PBEsol run on Cu₃NiPt₄ (P4/mmm) finished: density of states within about 0.2 eV of the Fermi level = 0.958 states/eV per atom, spin polarisation near the Fermi level = -25.48 %, largest spin moment on one atom = 0.776 μB